At the r²SCAN+rVV10 level, diamond(100)-(2×1), with one H on each dimer atom, after adsorbing 7.9 O per nm² (1.01 nm² surface cell) shows a mean net atomic charge (Bader) before modification, surface C that gains 1 added O neighbors of 0.01 e, a mean QTAIM (Bader) atomic charge of surface C in the modified surface, 1 added O attached of 0.51 e, an initial mean bond distance to back-bonded C neighbors, intact bonds, for surface C that takes up 1 added O of 1.566 angstrom and a mean d(C–C) of intact back bonds, post-modification, surface C with 1 added O of 1.570 angstrom.

According to r²SCAN+rVV10, 4H-SiC(000-1) with one H on each top C atom, after adsorbing 2.0 HCl per nm² (0.98 nm² surface cell) (remark: a rebuilt layer, which a real surface needn't reach; on the hexagonally stacked one of this polytype's two terraces) has a mean net atomic charge (Bader) before modification, surface C that gains 1 added H neighbors of -2.89 e, a mean QTAIM (Bader) atomic charge of surface C in the modified surface, 1 added H attached of -2.15 e, an initial mean bond distance to back-bonded Si neighbours, intact bonds, for surface C that takes up 1 added H of 1.884 angstrom and an avg. C-Si back bond length, modified surface, intact bonds, surface C with 1 added H of 1.867 angstrom.

According to r²SCAN+rVV10, the reconstructed (101) surface of α-cristobalite SiO2 with NH2, in which 3.7 NH2 per nm² have been replaced by F (1.63 nm² surface cell) (remark: the surface is metastable, as it has a lower form) has a mean net atomic charge (Bader) before modification, surface Si that gains 1 added F neighbors of 3.33 e, a mean QTAIM (Bader) atomic charge of surface Si in the modified surface, 1 added F attached of 3.37 e, an initial mean bond distance to back-bonded O neighbours, intact bonds, for surface Si that takes up 1 added F of 1.623 angstrom and an avg. Si-O back bond length, modified surface, intact bonds, surface Si with 1 added F of 1.609 angstrom.

According to r²SCAN+rVV10, initially bare Rh(100), after adsorbing 7.0 N per nm² (1.15 nm² cell) (remark: its electronic state is in doubt; r2SCAN+rVV10's magnetism here may be an artefact) has a mean net atomic charge (Bader) before modification, surface Rh that gains 2 added N neighbors of -0.04 e, a mean QTAIM (Bader) atomic charge of surface Rh in the modified surface, 2 added N attached of 0.37 e, an initial mean bond distance to back-bonded Rh neighbors, intact bonds, for surface Rh that takes up 2 added N of 2.650 angstrom and a mean d(Rh–Rh) of intact back bonds, post-modification, surface Rh with 2 added N of 2.716 angstrom.

According to r²SCAN+rVV10, initially bare tetragonal SrTiO3(001), TiO2-ended, after replacing 5.0 O per nm² by S (1.21 nm² cell) (remark: a rebuilt layer, which a real surface needn't reach) has a mean net atomic charge (Bader) before modification, surface Ti that gains 1 added S neighbors of 2.30 e, a mean QTAIM (Bader) atomic charge of surface Ti in the modified surface, 1 added S attached of 2.20 e, an initial mean bond distance to back-bonded O neighbours, intact bonds, for surface Ti that takes up 1 added S of 1.929 angstrom and an avg. Ti-O back bond length, modified surface, intact bonds, surface Ti with 1 added S of 1.891 angstrom.

At the r²SCAN+rVV10 level, amorphous Si2N2O whose surface holds 1.7 NH2, 3.4 OH and 3.4 NH per nm², following adsorption of 5.1 HF per nm² (1.18 nm² surface cell) (remark: a rebuilt layer, which a real surface needn't reach; one patch of a glass that a learned potential made; the starting surface has a lower form) shows a mean Bader charge of lifted surface Si bonded to 1 F from the added atoms, before modification of 3.19 e, a mean Bader charge after the modification, lifted surface Si bonded to 1 F of the added atoms of 3.30 e, a ⟨d(Si–N)⟩ before modification (unbroken back bonds, lifted surface Si bound to 1 added F) of 1.766 angstrom and an average post-modification Si–N bond distance over the unbroken backbonds of lifted surface Si coordinated to 1 added F of 1.720 angstrom.

According to r²SCAN+rVV10, Br-substituted rutile GeO2(110) (initially bare, 5.6 O/nm² replaced, 2 Br per O) (1.07 nm² surface cell) (remark: a rebuilt layer, which a real surface needn't reach; sensitive to the slab's thickness) has a mean Bader charge of lifted surface Ge bonded to 3 Br from the added atoms, before modification of 2.54 e, a mean Bader charge after the modification, lifted surface Ge bonded to 3 Br of the added atoms of 1.82 e, a ⟨d(Ge–O)⟩ before modification (unbroken back bonds, lifted surface Ge bound to 3 added Br) of 1.866 angstrom and an average post-modification Ge–O bond distance over the unbroken backbonds of lifted surface Ge coordinated to 3 added Br of 1.756 angstrom.

According to r²SCAN+rVV10, GaN(10-10):NH2,H (one NH2 per top Ga, one H per top N) + 4.1 HCl nm⁻² (0.99 nm² surface cell) has a mean net atomic charge (Bader) before modification, surface N that gains 1 added H neighbors of -1.31 e and a mean QTAIM (Bader) atomic charge of surface N in the modified surface, 1 added H attached of -1.29 e.

According to r²SCAN+rVV10, hydroxylated hexagonal La2O3(0001) (rearranged, surface OH) with 3.3 HCl/nm² adsorbed (1.20 nm² surface cell) (remark: a rebuilt layer, which a real surface needn't reach) has a mean net atomic charge (Bader) before modification, surface La that gains 1 added Cl neighbors of 2.15 e, a mean QTAIM (Bader) atomic charge of surface La in the modified surface, 1 added Cl attached of 2.14 e, an initial mean bond distance to back-bonded O neighbours, intact bonds, for surface La that takes up 1 added Cl of 2.533 angstrom and an avg. La-O back bond length, modified surface, intact bonds, surface La with 1 added Cl of 2.536 angstrom.

At the r²SCAN+rVV10 level, initially bare NiAl(110), after adsorbing 8.7 O per nm² (0.92 nm² cell) (remark: a rebuilt layer, which a real surface needn't reach) shows a mean Bader charge of lifted surface Al bonded to 2 O from the added atoms, before modification of 2.00 e, a mean Bader charge after the modification, lifted surface Al bonded to 2 O of the added atoms of 2.31 e, a ⟨d(Al–Ni)⟩ before modification (unbroken back bonds, lifted surface Al bound to 2 added O) of 2.379 angstrom and an average post-modification Al–Ni bond distance over the unbroken backbonds of lifted surface Al coordinated to 2 added O of 2.268 angstrom.

According to r²SCAN+rVV10, Cl-covered Ta(110) at a coverage of 4.3 Cl atoms/nm², starting from the clean surface (0.92 nm² surface cell) has a mean net atomic charge (Bader) before modification, surface Ta that gains 1 added Cl neighbors of -0.12 e, a mean QTAIM (Bader) atomic charge of surface Ta in the modified surface, 1 added Cl attached of 0.11 e, an initial mean bond distance to back-bonded Ta neighbors, intact bonds, for surface Ta that takes up 1 added Cl of 2.825 angstrom and a mean d(Ta–Ta) of intact back bonds, post-modification, surface Ta with 1 added Cl of 2.832 angstrom.

According to r²SCAN+rVV10, a rearranged form of bare C54-TiSi2(001), after adsorbing 11.5 N per nm² (1.57 nm² cell) (remark: a rebuilt layer, which a real surface needn't reach) has a mean Bader charge of lifted surface Ti bonded to 4 N from the added atoms, before modification of 1.29 e, a mean Bader charge after the modification, lifted surface Ti bonded to 4 N of the added atoms of 2.07 e, a ⟨d(Ti–Si)⟩ before modification (unbroken back bonds, lifted surface Ti bound to 4 added N) of 2.558 angstrom and an average post-modification Ti–Si bond distance over the unbroken backbonds of lifted surface Ti coordinated to 4 added N of 2.691 angstrom.

According to r²SCAN+rVV10, initially bare Al(100), after adsorbing 6.3 Br per nm² (1.27 nm² cell) (remark: a rebuilt layer, which a real surface needn't reach) has a mean Bader charge of lifted surface Al bonded to 1 Br from the added atoms, before modification of 0.00 e, a mean interatomic distance r(Al–Al) in the intact back bonds before the surface is modified, for a lifted surface Al that goes on to bind 1 added Br of 2.820 angstrom and a mean interatomic distance r(Al–Al) in the intact back bonds once the surface is modified, for a lifted surface Al with 1 added Br attached of 2.707 angstrom.

According to r²SCAN+rVV10, pristine CoSi2(111) slab with Si-Co-Si trilayer termination after S adsorption at 0.9 per nm² (1.10 nm² surface cell) has a mean net atomic charge (Bader) before modification, surface Co that gains 1 added S neighbors of -1.02 e, a mean QTAIM (Bader) atomic charge of surface Co in the modified surface, 1 added S attached of -0.74 e, an initial mean bond distance to back-bonded Si neighbours, intact bonds, for surface Co that takes up 1 added S of 2.287 angstrom and an avg. Co-Si back bond length, modified surface, intact bonds, surface Co with 1 added S of 2.327 angstrom.

According to r²SCAN+rVV10, initially bare VN(100), after replacing 3.0 N per nm² by 3 Cl each (0.67 nm² cell) (remark: a rebuilt layer, which a real surface needn't reach; its electronic state is in doubt) has a mean Bader charge of lifted surface V bonded to 4 Cl from the added atoms, before modification of 1.71 e and a mean Bader charge after the modification, lifted surface V bonded to 4 Cl of the added atoms of 1.66 e.

At the r²SCAN+rVV10 level, OH-covered m-ZrO2(001) with 7.5 nm⁻² bridge-bonded OH, after one-for-one F-for-OH exchange of 3.7 OH nm⁻² (1.07 nm² surface cell) shows a mean net atomic charge (Bader) before modification, surface Zr that gains 1 added F neighbors of 2.66 e, a mean QTAIM (Bader) atomic charge of surface Zr in the modified surface, 1 added F attached of 2.68 e, an initial mean bond distance to back-bonded O neighbours, intact bonds, for surface Zr that takes up 1 added F of 2.139 angstrom and an avg. Zr-O back bond length, modified surface, intact bonds, surface Zr with 1 added F of 2.137 angstrom.